Simulation summary

Formula	Symmetry	Case	Method	Remark	Result
the reaction SiHI2* → SiHI* + I* on Co/Si-terminated CoSi(100)	-	-	optB88-vdW//rev-vdW-DF2	the same calculation in rev-vdW-DF2 missed its lab check	intrinsic activation energy of the surface step, from the adsorbed reactant 0.05 eV
monoclinic HfO2	P21/c	vacancy-Mg pair (V_O–Mg_Hf), q = -2, 4-fold coordinated O site, host O–Hf bond lengths 2.14–2.25 Å	r²SCAN	such values missed their lab check	initial-state ΔBE(O 1s) vs. defect-free crystal (single atom at r = 2.1 Å from defect center) -0.79 eV; initial-state ΔBE(O 1s) vs. defect-free crystal (single atom at r = 2.2 Å from defect center) -0.85 eV; O 1s binding energy shift from the defect-free crystal in the initial-state approximation, for one atom 2.3 Å from the defect centre (lower value of 2 site types at this distance) -0.95 eV; initial-state ΔE_B(O 1s) w.r.t. perfect crystal (one atom at r = 2.3 Å from defect center, higher-valued of 2 site types at this r) -0.88 eV; initial-state ΔBE(O 1s) vs. defect-free crystal (single atom at r = 2.9 Å from defect center) -0.33 eV; initial-state chemical shift of the oxygen 1s binding energy, referenced to the perfect host, for the atom with the 3rd highest value among 3 distinct kinds located 3.1 Å from the centre of the defect -0.99 eV
elementary step SiH2N(CH3)2* → N(CH3)2* + SiH2* over silicon-terminated ZrSi2(021) indexed with c < a < b	-	-	harmonic transition-state theory on RPBE//rev-vdW-DF2	-	log10 k_f(200 °C) in s⁻¹ 3.8; log10 k_f(300 °C) in s⁻¹ 5.2; log10 k_f(400 °C) in s⁻¹ 6.2; common logarithm of the rate constant of the back reaction in s⁻¹ per site, at 300 °C and unit coverages 3.9
O on N's site in a stack of monoclinic HfO2(010) between TiN(001) electrodes	-	in the electrode's outer plane at interface 1, at a site bonded to 5 Ti, 9.4×10¹³ per cm²	LAK	one site in one model; not checked against measurements	E_f at the electrode's E_F (O2 and N2 molecule references) -2.14 eV